Computed values

crystal & symmetry & method & absolute value of eQV_zz/h at the ruthenium nucleus [MHz] & maximum ruthenium nuclear quadrupole resonance (NQR) frequency [MHz] & principal EFG component V$_{zz}$ at the B site [×10²¹ V/m²] & B quadrupolar asymmetry parameter η$_Q$ & absolute value of eQV_zz/h at the boron nucleus [MHz] & maximum boron nuclear quadrupole resonance (NQR) frequency [MHz] \\
\hline
Ta$_2$RuB$_2$ & P4/mnc & DFT-r2SCAN & 52.5 & 15.7 & -0.37 & 0.14 & 0.360 & 0.181 \\